First-principles data

α-quartz silicon dioxide, substitutional B on the Si site (B_Si) by HSE06 → boron displacement from the lattice site in the 0 charge state 0.62 Å